First-principles data

Within AM05, Nb2Ti3V4 (P-3m1, No. 164) (+2% biaxial strain in (0001), no Poisson relaxation) is found to have a N(E) within ~0.2 eV of E_F of 1.242 states/eV per atom. ClFeMoSe4 (P4/nmm, No. 129) was studied in rev-vdW-DF2+U, where its calculated bandgap equals 0.00 eV. Within PET-OMat-S (machine-learned potential), GeMoV2 (Ama2, No. 40) (remark: without LO-TO splitting) is found to have a top zone-centre optical mode of 271 cm^-1. IrCoGa2 (P4/mmm) was studied in WC, where its cell volume per atom equals 12.8 A^3/atom. C3H20N4Te10 (Fmm2, No. 42) was studied in DFT (LDA), where its average electron effective mass equals 0.96 m_0. Within r2SCAN+rVV10, Zr2Ti2Fe2As3 (P1) is found to have a N(E) within ~0.4 eV of E_F of 0.602 states/eV per atom. Within DFT-HSE06, NiTa4 (I4/m, No. 87) is found to have a cell volume per atom of 16.7 A^3/atom. Within DFT-PBEsol, inverse Heusler CoFe2Si (F-43m, No. 216) is found to have a N(E) within ~0.2 eV of E_F of 0.416 states/eV per atom, a mean magnitude of the group velocity on the Fermi surface of 4.038 10⁵ m/s, a spin polarization near the Fermi level of 44.77 %, a max. atomic spin moment m_s of 2.579 Bohr magnetons, a MCA energy (positive for easy-axis anisotropy) of 0.000 meV/atom and a K_MCA (> 0 for an easy axis) of 0.000 MJ/m³. Within PBEsol+DMFT, S2Se2TiV (P-6m2, No. 187) is found to have a highest long-lived on-site d-electron moment in the paramagnetic (PM) phase of 0.642 Bohr magnetons, a max. instantaneous d moment of 1.858 Bohr magnetons and a QP mass enhancement of 1.606. Within r2SCAN+rVV10, VSn2PtS8 (P-3m1) (on the lattice of VSn2PtSe8) is found to have a net magnetization of 0.08 Bohr magnetons per atom. BeCdO4Si (I-4, No. 82) was studied in PBEsol+D3(BJ), where its average electron effective mass equals 0.42 m_0. Within PET-MAD-S 1.6 (machine-learned potential), LuN2Y (P-3m1, No. 164) (-1.2% biaxial strain parallel to (0001)) is found to have an E_strain of 4.716 meV/atom and a half-trace of the in-plane stress tensor (compression negative) of -4.604 GPa.